Simulation summary

Formula & Case & Method & Bader charge of the O solute [e] & Voronoi cell volume of the O solute [Å^3] \\
\hline
interstitial O at the Σ3 (111)[1-10] symmetric tilt grain boundary in CsCl-type IrAl & most stable site, one solute atom per 0.62 nm² & DFT (r2SCAN) & -1.66 & 12.9 \\